Computed values

Within GGA-PBEsol, Hg2AgAlTe4 (I-42m, No. 121) is found to have a shear modulus (Hill average) of 15.81 GPa, a Young's modulus (Hill average) of 42.51 GPa, an elastic constant C11 of 59.20 GPa, an elastic constant C12 of 39.13 GPa, an elastic constant C13 of 39.41 GPa and an elastic constant C33 of 56.46 GPa.

Within GGA-PBEsol, Pb2Zn4S5Se (R3m, No. 160) is found to have a volume of 23.8 Å³/atom.